DFT results

Within r²SCAN+rVV10, the reaction O-H* + Ru(C6H6)(chd) → O-Ru(chd)(C6H6·H)* (Ru(C6H6)(chd) = (benzene)(1,3-cyclohexadiene)ruthenium) on amorphous SiO2 with 4.1 OH/nm² (1.45 nm² cell) (remark: one patch of a glass that a learned potential made; the slab has a lower form) is found to have a H–C separation at the saddle point for the bond that forms of 1.39 angstrom, a Ru–O separation at the saddle point for the bond that forms of 2.26 angstrom, an O–H separation at the saddle point for the bond that breaks of 1.24 angstrom and a lower bound for the imaginary normal-mode frequency of the first-order saddle point of 1169 cm⁻¹.